{"formula": "LiCH3O3", "sg": "#33", "case": "-1.5% equibiaxial strain in (001), other strain components zero", "xc": "optB88-vdW", "remark": "doubtful", "harmonic average of the effective mass of holes over crystal directions [mₑ]": 4.888}
{"formula": "ZnCd2Cl6", "sg": "#12", "case": "+1.6% equibiaxial strain in (010), other strain components zero", "xc": "GLLB-SC", "remark": "doubtful", "harmonic average of the effective mass of holes over crystal directions [mₑ]": 2.287}
{"formula": "BeCd2HgTe4", "sg": "Pmm2", "xc": "DFT (LDA)", "harmonic average of the effective mass of holes over crystal directions [mₑ]": 0.162}
{"formula": "InScAsCl", "sg": "R3m", "case": "at 8 GPa", "xc": "DFT (LDA)", "remark": "doubtful", "harmonic average of the effective mass of holes over crystal directions [mₑ]": 0.810}
{"formula": "Cd3S2Se", "sg": "#156", "case": "+1.5% biaxial strain parallel to (0001)", "xc": "DFT-PBE", "harmonic average of the effective mass of holes over crystal directions [mₑ]": 0.314, "E_strained − E_unstrained [meV/atom]": 2.981, "mean in-plane stress σ_∥ (positive = tensile) [GPa]": 1.255}
{"formula": "Tl3GeF7", "sg": "#127", "xc": "DFT-r2SCAN", "harmonic average of the effective mass of holes over crystal directions [mₑ]": 1.167}
{"formula": "HgZn3S2Se2", "sg": "#8", "xc": "DFT-PBE", "harmonic average of the effective mass of holes over crystal directions [mₑ]": 0.255}
{"formula": "AlY3O6", "sg": "#146", "xc": "DFT-PBEsol", "remark": "doubtful", "harmonic average of the effective mass of holes over crystal directions [mₑ]": 2.181}